Computed values

LaScNi₂Si₂, (112̄0) slab, thickness ≈ 8 Å, indices referred to the ordered cell, Y substituted for the outermost La by DFT (r2SCAN) => work function 4.07 eV
monoclinic ZrTa₅Ru₆(001) [P2/m], 20.4 Å thick film by rMS-RPBEl => work function 4.48 eV
Ag5Al, (11-20) film, about 9 Å thick ({110} on the underlying cubic axes), with Pd for the outermost Ag by DFT (PBEsol) => work function 4.70 eV
orthorhombic Nb₃B₄(010) [Immm], 4.9 Å thick film by r²SCAN+rVV10 => work function 4.49 eV [experiment: Nb3B4 (Immm): work function 3.89 eV (298 K)]
AgMnSe2 [P-3m1], (11-20) surface, 5.6 Å film by r²SCAN+rVV10 => work function 5.46 eV
cubic ZrCu₂Zn(110) [Fm3̄m], 4.3 Å thick film by WC => work function 3.98 eV
monoclinic In₈Sn₃(110) [C2/m], 4.3 Å thick film by WC => work function 3.96 eV
tetragonal LaPd₂GaGe(100) [P4/nmm], 6.5 Å thick film by r²SCAN+rVV10 => work function 3.82 eV